Within DFT-PBEsol, SiC3 (Imm2) is found to have a transverse speed of sound in a polycrystal of 8.891 km/s and an elastic Debye temperature of 1451 K.